Formula  Space group  Case  Method  Remark  Result
low-cristobalite SiO$_{2}$(101) (single-silanol coverage: 4.9 nm⁻²)  -  band of the antisymmetric deformation of CH3 bonded to Si (6 modes per cell) at the reacting site before the step O-SiMe3* + ZrCl4 → O-ZrCl3* + SiMe3Cl (earlier: SiMe3(NMe2) binds at O-H and loses NMe2 as HNMe2), cell covering 1.6 square nanometres  DFT-PBEsol  such values missed their lab check in r2SCAN+rVV10  intensity-weighted ⟨ν̃_harm⟩ 1388 cm⁻¹
a-InGaZnO$_{4}$ with 6.9 surface OH sites per nm²  -  band of the bend of CH bonded to two C and O (mixed with the umbrella of CH3 bonded to C; 2 modes per cell) at the reacting site before the step O-AlMe(OiPr)* + H2O → O-Al(OH)(OiPr)* + CH4 (earlier: AlMe2(OiPr) monomer binds at O-H and loses Me as CH4), cell covering 1.2 square nanometres  r2SCAN+rVV10  such values missed their lab check in r2SCAN+rVV10; one small patch, and a learned potential made the glass  intensity-weighted ⟨ν̃_harm⟩ 1374 cm⁻¹; harmonic wavenumber ν̃ of the deuterated analogue (D instead of H) 1063 cm⁻¹
MgO  Fm-3m  B on Mg's site next to Sc on Mg's site, charge +2, Cs symmetry, local vibrational mode: the 3rd highest of 4, mostly of atoms other than the defect's B  HSE06 at r2SCAN's lattice  its lab check passed, but had no case like this  harmonic wavenumber 878 cm⁻¹
Hf1 O2  Pca2$_{1}$, #29  complex of Sc substituting for Hf and Si substituting for Hf, charge -1, C1 symmetry, local vibrational mode: the 2nd highest of 2, mainly a stretch of O-Si  HSE06 at r2SCAN's lattice  its lab check passed, but had no case like this; the structure may be metastable in r2SCAN; may lie within the host's longitudinal optical band  harmonic wavenumber 840 cm⁻¹
GaN(10-10), with one NH2 on each top Ga and one H on each top N  -  band of the wag of NH2 bonded to Ga (mixed with the rock of NH2 bonded to Ga; the higher in wavenumber of 2 such; one mode per cell) at the reacting site after the step N-H* + HfCl4 → N-HfCl3* + HCl, 1.0 nm² cell  rev-vdW-DF2  the product may have lower forms  harmonic wavenumber 741 cm⁻¹
β-Si$_{3}$N$_{4}$(0001) functionalized with NH$_{2}$ at 6.0/nm² and NH at 6.0/nm²  -  band of the Si-N stretch of NH2 bonded to Si (mixed with the motion of the slab's own bonds; rock of NH2 bonded to Si; 7 modes per cell) at the reacting site after the step N-MoF5* + NH3 → N-MoF4(NH2)* + HF (earlier: MoF6 binds at N-H and loses F as HF; one surface proton had also moved), cell covering 1.5 square nanometres  rev-vdW-DF2  such values missed their lab check in r2SCAN+rVV10; the product may have lower forms  intensity-weighted ⟨ν̃_harm⟩ 853 cm⁻¹
As1 Ga1  -  complex of B substituting for Ga and Sn substituting for Ga, charge +1, Cs symmetry, local vibrational mode: the 3rd highest of 3  RPBE at r2SCAN's lattice  -  harmonic wavenumber for a supercell of 64 lattice sites with single-k-point sampling 489 cm⁻¹
Ir(111) with no preadsorbed species  -  band of the C-H stretch of CH bonded to two C, Ir and Ru (one mode per cell) at the reacting site after the step Ru(EtCp)2 → C14H17Ru* + H* (Ru(EtCp)2 dissociates at a C-H bond of an ethyl's CH3), cell covering 1.0 square nanometres  rev-vdW-DF2  such values missed their lab check in r2SCAN+rVV10; the product may have lower forms  harmonic wavenumber 2521 cm⁻¹
otherwise H-covered Si(111)  -  band of the antisymmetric B-H stretch of BH3 bonded to Si (one mode per cell) at the reacting site after the step B2H6(g) → BH3* + BH3(g) (at two neighbouring top atoms (bare Si and bare Si)), 1.2 nm² cell  r2SCAN+rVV10  the product may have lower forms  harmonic wavenumber 2501 cm⁻¹; anharmonic frequency (Morse estimate) 2397 cm⁻¹; harmonic wavenumber ν̃ of the deuterated analogue (D instead of H) 1863 cm⁻¹
(0001)-oriented hexagonal La$_{2}$O$_{3}$ with a hydroxylated surface (OH coverage: 10.0 nm⁻²)  -  band of the bend of OH bonded to three La (mixed with the bend of OH bonded to Hf and two La; the 3rd highest in wavenumber of 4 such; 6 modes per cell) at the reacting site before the step O-H* + O-HfCl3* → (O)2HfCl2* + HCl (earlier: HfCl4 binds at O-H and loses Cl as HCl), cell covering 1.2 square nanometres  r2SCAN+rVV10  such values missed their lab check in r2SCAN+rVV10; one of several forms of this termination  intensity-weighted ⟨ν̃_harm⟩ 496 cm⁻¹; harmonic wavenumber ν̃ of the deuterated analogue (D instead of H) 364 cm⁻¹
Ru(0001) with no preadsorbed species  -  band of the antisymmetric Mo-F stretch of F bonded to Mo and Ru (the higher in wavenumber of 2 such; one mode per cell) at the reacting site after the step MoF6 → MoF5* + F*, cell covering 1.0 square nanometres  rev-vdW-DF2  such values missed their lab check in r2SCAN+rVV10; the product may have lower forms  harmonic wavenumber 443 cm⁻¹
sapphire (Al$_{2}$O$_{3}$)  -  complex of Mg substituting for Al and N substituting for O, charge +3, C1 symmetry, local vibrational mode: the 2nd highest of 2, an asymmetric O-N-O stretch  HSE06 at r2SCAN's lattice  its lab check passed, but had no case like this  harmonic wavenumber 1059 cm⁻¹
Ge(100)-2×1 saturated with one SH and one H per dimer (SH groups aligned on one side of the row)  -  band of the Ge-H stretch of GeH bonded to three Ge (one mode per cell) at the reacting site before the step S-H* + MoO2Cl2 → S-MoO2Cl* + HCl, cell covering 1.3 square nanometres  rev-vdW-DF2  -  harmonic wavenumber 1959 cm⁻¹
4H-SiC  -  complex of P substituting for Si and F at an interstitial site, 4H polytype, charge 0, Cs symmetry, local vibrational mode: the 2nd highest of 2 found about its light atoms, mostly of atoms other than the defect's P and F, in a phonon gap  RPBE at r2SCAN's lattice  its lab check passed, but had no case like this; further local modes may be missing  harmonic wavenumber 669 cm⁻¹
H$_{2}$S/zb-ZnS(110) (one molecule per top-layer Zn, 1/3 dissociated into SH and H)  -  band of the wag of SH2 bonded to Zn (mixed with the rock of SH2 bonded to Zn; the 2nd highest in wavenumber of 3 such; one mode per cell) at the reacting site after the step S-H* + MoO2Cl2 → S-MoO2Cl* + HCl, cell covering 1.2 square nanometres  rev-vdW-DF2  the product may have lower forms  harmonic wavenumber 553 cm⁻¹
cubic Y$_{2}$O$_{3}$  Ia$\bar{3}$, #206  complex of Ca substituting for Y and N substituting for O, charge +3, C1 symmetry, local vibrational mode: the 2nd highest of 3, an asymmetric O-N-O stretch  RPBE at r2SCAN's lattice  its lab check passed, but had no case like this  harmonic wavenumber 857 cm⁻¹